{"compound": "Ga2Al5As4Sb3", "space_group": "R3m", "method": "LC-ωPBE", "theoretical bandgap [eV]": 4.92}